Calculated properties

formula & symmetry & case & method & remark & result \\
\hline
Ca$_{2}$BN & C2/m & V$_{\mathrm{Ca}}^{×}$ (3-fold site), 24-atom cell, from the pure elements & MS0 & doubtful: it includes the strain energy of another functional's geometry & formation energy 2.30 eV \\
intermetallic Ta$_{3}$V$_{3}$RhNi & R3 & - & DFT (PBEsol) & - & longitudinal speed of sound in a polycrystal 5.436 km/s; transverse speed of sound in a polycrystal 2.888 km/s; elastic Debye temperature 393.6 K \\